First-principles data

With r2SCAN+rVV10, we obtain for La$_3$Ge$_3$Cl$_2$ [C2/m] a mean interband ε2 from 800 to 2500 nm of 9.8.
With r2SCAN+U, we obtain for spinel CaFe$_2$O$_4$ a distance to the next valence band of its spin of 0.00 eV.